Computed values

Q: What does HSE06 on r2SCAN geometries give for Sn-doped β-Ga2O3 (C2/m, 4.17% of Ga sites substituted, 1.6×10²¹ cm⁻³) (ordered neutral dopants, site CN = 6 (O neighbors), undoped-host lattice (r2SCAN), site sym. m, w/o SOC) (remark: not checked against measurements)?
A: The shift of the valence band edge on doping (aligned at the host's cores) is -0.063 eV, the spectral weight kept by the valence band edge is 96 %, the share of the valence band edge on Sn is 0.1 %, the shift of the conduction band edge on doping (aligned at the host's cores) is -0.312 eV, the spectral weight kept by the conduction band edge is 98 % and the share of the conduction band edge on Sn is 5.7 %.

Q: What does HSE06 on r2SCAN geometries give for InGaZnO4 (R3m) containing 1.4×10²¹ cm⁻³ of Zr_Zn defects (11.1% of Zn sites) (gallium and zinc occupying different crystal layers, neutral dopant superlattice, r2SCAN cell parameters of the undoped host, SOC excluded) (remark: not checked against measurements)?
A: The shift of the valence band edge on doping (aligned at the host's cores) is -0.193 eV, the spectral weight kept by the valence band edge is 57 %, the share of the valence band edge on Zr is 0.2 %, the shift of the conduction band edge on doping (aligned at the host's cores) is -0.291 eV, the spectral weight kept by the conduction band edge is 98 % and the share of the conduction band edge on Zr is 0.7 %.

Q: What does r2SCAN give for Ge (Fd-3m) with Bi on 0.781% of the Ge sites (3.4×10²⁰ cm⁻³) (periodic array of neutral dopants, at the undoped r2SCAN lattice, no spin-orbit coupling, conduction band edge taken at L) (remark: not checked against measurements)?
A: The shift of the valence band edge on doping (aligned at the host's cores) is -0.021 eV, the spectral weight kept by the valence band edge is 99 %, the share of the valence band edge on Bi is 1.0 %, the shift of the conduction band edge on doping (aligned at the host's cores) is -0.044 eV, the spectral weight kept by the conduction band edge is 96 % and the share of the conduction band edge on Bi is 1.7 %.

Q: What does HSE06 on r2SCAN geometries give for InP (F-43m) with Te replacing 3.7% of the P atoms (7.3×10²⁰ cm⁻³) (periodic impurity array (q = 0), undoped r2SCAN+rVV10 latt. params., w/o SOC) (remark: not checked against measurements)?
A: The shift of the valence band edge on doping (aligned at the host's cores) is -0.050 eV, the spectral weight kept by the valence band edge is 99 %, the share of the valence band edge on Te is 3.4 %, the shift of the conduction band edge on doping (aligned at the host's cores) is -0.064 eV, the spectral weight kept by the conduction band edge is 98 % and the share of the conduction band edge on Te is 0.9 %.

Q: What does LAK on r2SCAN geometries give for Si-doped β-Ga2O3 (C2/m, 1.67% of Ga sites substituted, 6.3×10²⁰ cm⁻³) (neutral impurity under periodic boundary conditions, site surrounded by 4 O, cell held at the undoped r2SCAN lattice, without spin-orbit coupling) (remark: not checked against measurements)?
A: The shift of the valence band edge on doping (aligned at the host's cores) is -0.018 eV, the spectral weight kept by the valence band edge is 97 %, the share of the valence band edge on Si is 0.0 %, the shift of the conduction band edge on doping (aligned at the host's cores) is -0.024 eV, the spectral weight kept by the conduction band edge is 100 % and the share of the conduction band edge on Si is 0.4 %.

Task: estimate the TASK on r2SCAN geometries result for GaAs (F-43m) with N on 6.25% of the As sites (1.4×10²¹ cm⁻³) (periodic array of neutral dopants, at the undoped r2SCAN lattice, no spin-orbit coupling) (remark: not checked against measurements).
Answer: shift of the valence band edge on doping (aligned at the host's cores) -0.075 eV, spectral weight kept by the valence band edge 90 %, share of the valence band edge on N 2.6 %, shift of the conduction band edge on doping (aligned at the host's cores) -0.820 eV, spectral weight kept by the conduction band edge 71 % and share of the conduction band edge on N 6.8 %

Q: What does r2SCAN give for SiGe (F-43m) with Al on 1.56% of the Si sites (3.7×10²⁰ cm⁻³) (ordered alloy, periodic array of neutral dopants, at the undoped r2SCAN lattice, no spin-orbit coupling) (remark: not checked against measurements)?
A: The shift of the valence band edge on doping (aligned at the host's cores) is 0.061 eV, the spectral weight kept by the valence band edge is 96 %, the share of the valence band edge on Al is 1.3 %, the shift of the conduction band edge on doping (aligned at the host's cores) is 0.026 eV, the spectral weight kept by the conduction band edge is 99 % and the share of the conduction band edge on Al is 0.3 %.

Q: What does LAK on r2SCAN geometries give for InGaZnO4 (R3m) with Hf on 6.25% of the Ga sites (7.7×10²⁰ cm⁻³) (crystal with Ga and Zn in separate layers, periodic array of neutral dopants, at the undoped r2SCAN lattice, no spin-orbit coupling) (remark: not checked against measurements)?
A: The shift of the valence band edge on doping (aligned at the host's cores) is -0.027 eV, the spectral weight kept by the valence band edge is 96 %, the share of the valence band edge on Hf is 0.1 %, the shift of the conduction band edge on doping (aligned at the host's cores) is 0.027 eV, the spectral weight kept by the conduction band edge is 99 % and the share of the conduction band edge on Hf is 0.7 %.

Q: What does LAK on r2SCAN geometries give for InAs (F-43m) with C replacing 1.56% of the In atoms (2.8×10²⁰ cm⁻³) (periodic impurity array (q = 0), undoped r2SCAN+rVV10 latt. params., w/o SOC) (remark: not checked against measurements; its carriers are neither clearly free nor bound)?
A: The shift of the valence band edge on doping (aligned at the host's cores) is -0.009 eV, the spectral weight kept by the valence band edge is 97 % and the share of the valence band edge on C is 0.2 %.

Q: What does LAK on r2SCAN geometries give for Be-substituted GaN (P63mc, Ga-site dopant fraction 2.78%, dopant concentration 1.2×10²¹ cm⁻³) (periodically repeated neutral dopants, lattice constants fixed at the undoped r2SCAN values, no SOC) (remark: not checked against measurements)?
A: The shift of the valence band edge on doping (aligned at the host's cores) is 0.076 eV, the spectral weight kept by the valence band edge is 96 %, the share of the valence band edge on Be is 0.5 %, the shift of the conduction band edge on doping (aligned at the host's cores) is 0.082 eV, the spectral weight kept by the conduction band edge is 99 % and the share of the conduction band edge on Be is 0.4 %.

Task: estimate the TASK on r2SCAN geometries result for InGaZnO4 (R3m) containing 1.4×10²¹ cm⁻³ of Nb_In defects (11.1% of In sites) (crystalline, Ga and Zn in distinct layers, ordered neutral dopants, lattice constants fixed at pristine r2SCAN values, dopant site symmetry m, SOC neglected) (remark: not checked against measurements; another form is close in energy, and other methods may prefer it; dopant states pin the Fermi level, so the carrier count is an estimate).
Answer: shift of the valence band edge on doping (aligned at the host's cores) 0.018 eV, spectral weight kept by the valence band edge 99 %, share of the valence band edge on Nb 0.0 %, spin splitting of the valence band edge (minority minus majority) 0.001 eV, shift of the conduction band edge on doping (aligned at the host's cores) 0.003 eV and spectral weight kept by the conduction band edge 74 %

Task: estimate the HSE06 on r2SCAN geometries result for SiGe (F-43m) with N replacing 3.12% of the Si atoms (7.3×10²⁰ cm⁻³) (chemically ordered alloy, periodic neutral impurities, r2SCAN lattice of the undoped host, spin-orbit coupling neglected) (remark: not checked against measurements).
Answer: shift of the valence band edge on doping (aligned at the host's cores) -0.052 eV, spectral weight kept by the valence band edge 94 %, share of the valence band edge on N 1.7 %, shift of the conduction band edge on doping (aligned at the host's cores) 0.043 eV, spectral weight kept by the conduction band edge 67 % and share of the conduction band edge on N 2.3 %